| formula | space group | system | theory | remark | result |
|---|---|---|---|---|---|
| AlScN2 | R3m | neutral N monovacancy (next to 3 Al and 1 Sc), 32-atom cell | r2SCAN | doubtful: the moment doesn't fit the electron count, so bands are partly filled on this k-mesh | net spin moment of the cell 0.625 μB; largest spin moment on one atom 0.065 μB |
| LuLiRb2Cl6 | Fm-3m | S-for-Cl substitution, 1 in 24 | BEEF-vdW | - | net spin moment of the cell 0.999 μB; largest spin moment on one atom 0.488 μB |
| (100)-oriented PdFeP surface | P4/nmm | 7.2 Å film | r2SCAN+rVV10 | - | work function 5.03 eV |
| Mg3N2 | P63/mmc | (10-10) surface, 12.0 Å film | PBEsol | - | surface energy 1.37 J/m² |